DFT results

At the r2SCAN+rVV10 level, an O vacancy with added 2 H near the interface of amorphous HfO2 on monolayer WS2 (1.1 Å into the amorphous HfO2 from interface 1) (remark: one site in one model; one charge is only metastable; the same calculation in HSE06 missed its lab check) shows a transition level above valence band of monolayer WS2 (+2/+1) of 3.19 eV and a transition level above valence band of monolayer WS2 (+2/0) of 2.08 eV.